Crystal  Symmetry  System  Method  Remark  Result
(010) Cr2NiB2 surface  Immm  10.8 Å film  HISS  -  average DOS within approximately ±0.2 eV of the Fermi level 0.338 states/eV per atom
(10-10) La3MnGa3Ge2 surface  P-62m  6.2 Å film  PBEsol  not the ground state  magnetization M 0.33 μB per atom